Calculated properties

DFT (PBEsol) predicts that neutral V(Pd) in SrPd2ZnGa (#119) (25-site supercell, all Δμ = 0 relative to the elemental phases) has a formation energy E$_{f}$ of 1.48 eV.
SevenNet-0 (machine-learned potential) predicts that a neutral Cu-on-Te antisite (next to 3 Cu and 1 W) in Cu6NbWTe8 (P-4m2) (32-atom cell, from the pure elements) has a formation energy E$_{f}$ of 2.70 eV.